{"compound": "Cu4AuGa2", "space_group": "Immm", "method": "DFT-r2SCAN", "real part ε1 of the complex permittivity for 633 nm light": -13, "ε2 at 633 nm": 13}
{"compound": "O6 Rh1 Sc1 Sr2", "space_group": "Fm3̄m", "method": "DFT-r2SCAN", "fractional change in magnetic moment per fractional change in volume": 0.09, "K [GPa]": 165}
{"compound": "Al2 Ti1 V1", "space_group": "P4/mmm", "method": "DFT-r2SCAN", "DOS at the Fermi level [per eV per atom]": 0.46}
{"compound": "Bi3 La1 O16 V4", "space_group": "C222", "method": "DFT-r2SCAN", "density-of-states mass of conduction electrons [m_0]": 7.3, "electron effective density of states (Nc) at 300 K [per cm³]": 5e+20, "energy separation to the next conduction band [eV]": 0.07, "mh* [m_0]": 1.9, "m*_DOS,h [m_0]": 4.9, "VB effective density of states at 300 K [per cm³]": 2.7e+20}
{"compound": "Na2ZnSiTe4", "space_group": "I-42m", "method": "r2SCAN+rVV10 shifted to the HSE06 gap", "calculated absorption threshold measured from the band-gap energy [eV]": 0.89, "optical absorption edge at 10 μm⁻¹ (direct transitions only) [eV]": 2.60, "direct contribution to the absorption coefficient at 589 nm [per μm]": 1.2, "photovoltaic efficiency limit of a 0.5 μm film from direct optical transitions [%]": 13.2}
{"compound": "BaHgZnF6", "space_group": "P312", "method": "DFT-r2SCAN", "Ba-site Vzz [×10²¹ V/m²]": -3.31, "quadrupole asymmetry parameter for barium": 0.00, "absolute value of the nuclear quadrupole coupling constant of barium [MHz]": 18.9, "Ba NQR frequency ν_NQR (highest line) [MHz]": 9.45, "Zn-site Vzz [×10²¹ V/m²]": 0.195, "quadrupole asymmetry parameter for zinc": 0.00}
{"compound": "Ag1 Cl5 Rb2 Sr1", "space_group": "Cmc2₁", "method": "r2SCAN+rVV10", "Rb 4p orbital occupancy per atom": 6.0, "centroid of the occupied Rb 4p PDOS (E_VBM = 0) [eV]": -9.39, "Ag 4d orbital occupancy per atom": 9.9, "centroid of the occupied Ag 4d PDOS (E_VBM = 0) [eV]": -1.69, "Cl 3p orbital occupancy per atom": 5.8, "centroid of the occupied Cl 3p PDOS (E_VBM = 0) [eV]": -2.23}
{"compound": "cubic titanium disulfide", "method": "HSE06 + spin-orbit coupling", "average electron effective mass [m_0]": 0.31, "experiment": "TiS2 (C6, P-3m1): electron mass = 1.5 m_e (single crystal, 9e+20 carriers per cm³, 298 K, n-type, Ti-rich)"}